First-principles data

Compound & Space group & Case & Method & Remark & Result \\
\hline
ZrB2 & P6/mmm & Ca migration by the vacancy mechanism, on Zr's site, paired with a vacancy of Zr, rich limits set by the pure elements or spontaneous vacancies, ignoring other compounds & RPBE on r²SCAN geometries & the same calculation in r2SCAN missed its lab check; may not be converged with the cell's size; diffusion in real samples may be far faster & activation energy of diffusion with equilibrium vacancies, Zr-rich 10.84 eV; activation energy of diffusion with equilibrium vacancies, B-rich 7.85 eV \\
Ni2Al3 & P-3m1 & Mo migration by the vacancy mechanism, on Al's site, paired with a vacancy of Al, rich limits set by the pure elements or spontaneous vacancies, ignoring other compounds & PBEsol on r²SCAN geometries & the same calculation in r2SCAN missed its lab check; diffusion in real samples may be far faster & activation energy of diffusion with equilibrium vacancies, Ni-rich 2.87 eV; activation energy of diffusion with equilibrium vacancies, Al-rich 3.90 eV \\
cubic NiSi2 & Fm-3m, no. 225 & Ca diffusion by exchange with a vacancy, on Si's site, paired with a vacancy of Si, rich limits set by the pure elements or spontaneous vacancies, ignoring other compounds & RPBE on r²SCAN geometries & the same calculation in r2SCAN missed its lab check; diffusion in real samples may be far faster & activation energy of diffusion with equilibrium vacancies, Ni-rich 0.77 eV; activation energy of diffusion with equilibrium vacancies, Si-rich 1.24 eV \\
hexagonal Os & P63/mmc, no. 194 & Hf diffusion by exchange with a vacancy, on Os's site, paired with a vacancy of Os & optB86b-vdW on r²SCAN geometries & the same calculation in r2SCAN missed its lab check on differences between solutes & activation energy of diffusion with equilibrium vacancies 5.98 eV; activation energy of diffusion at a fixed vacancy concentration 2.67 eV \\
cubic OsAl & Pm-3m, no. 221 & Fe diffusion by exchange with a vacancy, on Os's site, paired with a vacancy of Os, rich limits set by the pure elements or spontaneous vacancies, ignoring other compounds & r2SCAN & this method missed its lab check; an upper bound; diffusion in real samples may be far faster & activation energy of diffusion with equilibrium vacancies, Os-rich 4.24 eV; activation energy of diffusion with equilibrium vacancies, Al-rich 3.35 eV \\
orthorhombic RhSi & Pnma, no. 62 & Fe diffusion by exchange with a vacancy, on Rh's site, paired with a vacancy of Rh, axes b < a < c, rich limits set by the pure elements or spontaneous vacancies, ignoring other compounds & RPBE on r²SCAN geometries & the same calculation in r2SCAN missed its lab check; an upper bound; diffusion in real samples may be far faster & activation energy of diffusion with equilibrium vacancies, Rh-rich 5.03 eV; activation energy of diffusion with equilibrium vacancies, Si-rich 3.45 eV \\
tetragonal TiTaN2 & I41/amd, no. 141 & diffusion of N-site In via N vacancies, an ordered alloy & r2SCAN & this method missed its lab check; diffusion in real samples may be far faster & activation energy for diffusion including the vacancy formation energy relative to N2 3.58 eV \\
Ni2Si & Pnma & Sn migration by the vacancy mechanism, on Ni's site, paired with a vacancy of Ni, axes b < a < c, rich limits set by the pure elements or spontaneous vacancies, ignoring other compounds & RPBE on r²SCAN geometries & the same calculation in r2SCAN missed its lab check; an upper bound; diffusion in real samples may be far faster & activation energy of diffusion with equilibrium vacancies, Ni-rich 1.85 eV; activation energy of diffusion with equilibrium vacancies, Si-rich 1.08 eV \\
cubic RhAl & Pm-3m, no. 221 & La diffusion by exchange with a vacancy, on Al's site, paired with a vacancy of Al, rich limits set by the pure elements or spontaneous vacancies, ignoring other compounds & r2SCAN & this method missed its lab check; an upper bound; diffusion in real samples may be far faster & activation energy of diffusion with equilibrium vacancies, Rh-rich 1.66 eV; activation energy of diffusion with equilibrium vacancies, Al-rich 3.45 eV \\
MoC & P-6m2 & La migration by the vacancy mechanism, on Mo's site, paired with a vacancy of Mo, rich limits set by the pure elements or spontaneous vacancies, ignoring other compounds & optB86b-vdW on r²SCAN geometries & the same calculation in r2SCAN missed its lab check; diffusion in real samples may be far faster & activation energy of diffusion with equilibrium vacancies, Mo-rich 7.74 eV; activation energy of diffusion with equilibrium vacancies, C-rich 7.29 eV \\
orthorhombic TiSi2 & Cmcm, no. 63 & Ca diffusion by exchange with a vacancy, on Si's site, paired with a vacancy of Si, axes a < c < b, rich limits set by the pure elements or spontaneous vacancies, ignoring other compounds & r2SCAN & this method missed its lab check; diffusion in real samples may be far faster & activation energy of diffusion with equilibrium vacancies, Ti-rich 0.49 eV; activation energy of diffusion with equilibrium vacancies, Si-rich 1.20 eV \\